DFT results

| Crystal | Space group | Case | Method | Result |
|---|---|---|---|---|
| B$_{2}$S$_{6}$SnTi | R-3, rhombohedral | +1% biaxial strain parallel to (0001) | HSEsol | calculated band gap 0.82 eV |
| MnNb | Pm-3m, cubic | - | DFT-r2SCAN | density ρ 8.639 g/cm3; mean nearest-neighbor separation 2.643 Å; lattice constant a 3.052 Å; average of the 8 shortest interatomic distances from the Nb site 2.643 Å |